Calculated properties

Task: estimate the PBEsol+DMFT result for Ti2TaNbC4 [P4mm].
Answer: maximum PM-phase persistent d-shell moment 0.052 Bohr magnetons, largest instantaneous d-shell moment m_inst 1.647 Bohr magnetons and quasiparticle mass enhancement factor m*/mb 1.054

Q: What does PBEsol+DMFT give for intermetallic RuRh2Zn [P4/mmm]?
A: The maximum PM-phase persistent d-shell moment is 0.189 Bohr magnetons, the largest instantaneous d-shell moment m_inst is 1.625 Bohr magnetons and the quasiparticle mass enhancement factor m*/mb is 1.225.

Q: What does PBEsol+DMFT give for LaMn2AlGaC [P4mm]?
A: The maximum PM-phase persistent d-shell moment is 0.878 Bohr magnetons, the largest instantaneous d-shell moment m_inst is 2.101 Bohr magnetons and the quasiparticle mass enhancement factor m*/mb is 2.109.

Task: estimate the PBEsol+DMFT result for lutetium cobalt boride (LuCo3B2) [P6/mmm].
Answer: maximum PM-phase persistent d-shell moment 0.129 Bohr magnetons, largest instantaneous d-shell moment m_inst 1.415 Bohr magnetons and quasiparticle mass enhancement factor m*/mb 1.303

Task: estimate the PBEsol+DMFT result for intermetallic Nb3Ir [Pm-3n].
Answer: maximum PM-phase persistent d-shell moment 0.050 Bohr magnetons, largest instantaneous d-shell moment m_inst 1.719 Bohr magnetons and quasiparticle mass enhancement factor m*/mb 1.087

Task: estimate the PBEsol+DMFT result for intermetallic V2Al3 [P-1].
Answer: maximum PM-phase persistent d-shell moment 0.192 Bohr magnetons, largest instantaneous d-shell moment m_inst 1.893 Bohr magnetons and quasiparticle mass enhancement factor m*/mb 1.272

Q: What does PBEsol+DMFT give for magnesium platinum palladium silicide (MgPtPdSi) [Pmmm] (at the lattice parameters of MgPtPdGe)?
A: The maximum PM-phase persistent d-shell moment is 0.014 Bohr magnetons, the largest instantaneous d-shell moment m_inst is 0.642 Bohr magnetons and the quasiparticle mass enhancement factor m*/mb is 1.006.

Task: estimate the PBEsol+DMFT result for titanium aluminum carbide (Ti2AlC) [R-3m] (-0.5% isotropic strain within the (11-20) plane).
Answer: maximum PM-phase persistent d-shell moment 0.047 Bohr magnetons, largest instantaneous d-shell moment m_inst 1.552 Bohr magnetons and quasiparticle mass enhancement factor m*/mb 1.098

Q: What does PBEsol+DMFT give for calcium cobalt silicide (CaCo2Si2) [I4/mmm] (ε_[110] = +2%, uniaxial)?
A: The maximum PM-phase persistent d-shell moment is 0.099 Bohr magnetons, the largest instantaneous d-shell moment m_inst is 1.355 Bohr magnetons and the quasiparticle mass enhancement factor m*/mb is 1.232.

Task: estimate the PBEsol+DMFT result for intermetallic MgSc2Ti [P4/mmm].
Answer: maximum PM-phase persistent d-shell moment 0.285 Bohr magnetons, largest instantaneous d-shell moment m_inst 1.712 Bohr magnetons and quasiparticle mass enhancement factor m*/mb 1.128

Task: estimate the PBEsol+DMFT result for intermetallic Mn4RhAu3 [I4/mmm] (remark: not the ground state).
Answer: maximum PM-phase persistent d-shell moment 3.810 Bohr magnetons and largest instantaneous d-shell moment m_inst 3.911 Bohr magnetons

Task: estimate the PBEsol+DMFT result for zirconium iron oxide (Zr3FeO) [Pm-3m] (at the lattice parameters of Zr3TiO).
Answer: maximum PM-phase persistent d-shell moment 2.462 Bohr magnetons and largest instantaneous d-shell moment m_inst 2.720 Bohr magnetons

Task: estimate the PBEsol+DMFT result for TiSiC2 [P3m1] (pressurized to 9 GPa).
Answer: maximum PM-phase persistent d-shell moment 0.000 Bohr magnetons and largest instantaneous d-shell moment m_inst 1.465 Bohr magnetons

Q: What does PBEsol+DMFT give for CaRhO6Cl [P312]?
A: The maximum PM-phase persistent d-shell moment is 0.031 Bohr magnetons and the largest instantaneous d-shell moment m_inst is 1.137 Bohr magnetons.

Q: What does PBEsol+DMFT give for NaFeO6Br [P312]?
A: The maximum PM-phase persistent d-shell moment is 1.939 Bohr magnetons and the largest instantaneous d-shell moment m_inst is 2.280 Bohr magnetons.

Task: estimate the PBEsol+DMFT result for iron oxide (FeO2) [P4_2nm] (ε_[100] = +1.6%, uniaxial).
Answer: maximum PM-phase persistent d-shell moment 1.988 Bohr magnetons, largest instantaneous d-shell moment m_inst 2.421 Bohr magnetons and quasiparticle mass enhancement factor m*/mb 4.667

Q: What does PBEsol+DMFT give for MnGa4 [Im-3m] (+2% biaxial strain in the (111) plane)?
A: The maximum PM-phase persistent d-shell moment is 0.745 Bohr magnetons, the largest instantaneous d-shell moment m_inst is 2.052 Bohr magnetons and the quasiparticle mass enhancement factor m*/mb is 1.765.

Task: estimate the PBEsol+DMFT result for RbKPdCl4 [Pmmm].
Answer: maximum PM-phase persistent d-shell moment 0.000 Bohr magnetons and largest instantaneous d-shell moment m_inst 0.806 Bohr magnetons

Task: estimate the PBEsol+DMFT result for Ca2RuGa3 [R-3m].
Answer: maximum PM-phase persistent d-shell moment 0.137 Bohr magnetons, largest instantaneous d-shell moment m_inst 1.438 Bohr magnetons and quasiparticle mass enhancement factor m*/mb 1.095

Q: What does PBEsol+DMFT give for Heusler FeCo2Ge?
A: The maximum PM-phase persistent d-shell moment is 2.573 Bohr magnetons and the largest instantaneous d-shell moment m_inst is 2.761 Bohr magnetons.

Q: What does PBEsol+DMFT give for cesium lithium manganese telluride (CsLiMnTe2) [I-4m2] (remark: not the ground state)?
A: The maximum PM-phase persistent d-shell moment is 4.814 Bohr magnetons and the largest instantaneous d-shell moment m_inst is 4.833 Bohr magnetons.

Task: estimate the PBEsol+DMFT result for CoFBr [P21/m] (on the lattice of CoFCl).
Answer: maximum PM-phase persistent d-shell moment 2.899 Bohr magnetons and largest instantaneous d-shell moment m_inst 2.917 Bohr magnetons

Q: What does PBEsol+DMFT give for vanadium ruthenium silicide (VRuSi) [I4mm]?
A: The maximum PM-phase persistent d-shell moment is 0.227 Bohr magnetons, the largest instantaneous d-shell moment m_inst is 1.871 Bohr magnetons and the quasiparticle mass enhancement factor m*/mb is 1.244.

Task: estimate the PBEsol+DMFT result for intermetallic FePd2Cu [P4/mmm] (ε_[001] = -0.75%, uniaxial).
Answer: maximum PM-phase persistent d-shell moment 2.881 Bohr magnetons and largest instantaneous d-shell moment m_inst 3.004 Bohr magnetons